Crystal & Space group & Method & Remark & Mixing energy relative to HfCoGa and HfZnGa in the P$\bar{6}$2m structure [meV/atom] \\
\hline
Hf$_{3}$Zn$_{2}$CoGa$_{3}$ & No. 174 & DFT (LDA) & doubtful: it includes the strain energy of another functional's geometry & 1.518 \\